First-principles data

Q: What does PBE0-D3(BJ)//ωB97X-D3(BJ) give for gas-phase GeO(OH) fragmenting into Ge(OH) and atomic oxygen (remark: not checked against measurements)?
A: The BDE(0 K) is 4.06 eV.

Q: What does B2GP-PLYP-D3(BJ)//ωB97X-D3(BJ) give for the gas-phase dissociation HfCl(NH2)3 → Hf(NH2)3 + Cl (remark: not checked against measurements)?
A: The BDE(0 K) is 5.54 eV.

Q: What does r2SCAN-D4//ωB97X-D3(BJ) give for the gas-phase dissociation Hf(NMe2)(OEt) → Hf(OEt) + NMe2 (remark: not checked against measurements)?
A: The BDE(0 K) is 3.59 eV.

Task: estimate the ωB97M-V//ωB97X-D3(BJ) result for the gas-phase dissociation Zr(MeCp)2(OMe) → Zr(MeCp)(OMe) + MeCp (remark: not checked against measurements).
Answer: BDE(0 K) 4.50 eV